formula & symmetry & functional & net magnetization [μB/atom] \\
\hline
Fe₂Pt₂Cu₃Ni₃ & Pm & r2SCAN meta-GGA & 0.79 \\